DFT results

Calculations on CoNi3Ge8 [P4/mmm, No. 123] with LDA yield a calculated band gap of 0.00 eV.
Calculations on rock-salt cadmium sulfide [Fm-3m, No. 225] with PBE yield a B0 of 73 GPa. Experiment gives CdS (P63mc) a bulk modulus of 61.5 GPa.
Calculations on Sr2FeTaO6 [P4/mmm, No. 123] (+1.5% uniaxial strain parallel to [100]) with PBEsol yield a mean density of states in a window of roughly ±0.2 eV centred on EF of 0.280 states/eV per atom, a DOS spin polarization near EF of -44.03 %, a highest spin moment of any atom of 3.116 μB, an E_strain of 2.563 meV/atom and a uniaxial stress σ (positive in tension) of 4.402 GPa.
With PBE, we obtain for MnFe2Au [Pmm2, No. 25] (remark: not the ground state) an E_f of 0.11 eV/atom.
With SevenNet-0 (machine-learned potential), we obtain for Ti2CO [P-6m2] a B0 of 221 GPa.
Calculations on wurtzite gallium antimonide with PBE yield an average volume per atom of 30.0 Å³ per atom.
Calculations on HfTiO2S2 [Cmmm, No. 65] (at p = 12 GPa) with PBE yield a calculated band gap of 0.00 eV.
With SCAN, we obtain for a sheet of CrAsS4 (remark: not the ground state) a net magnetization of 0.50 Bohr magnetons per atom.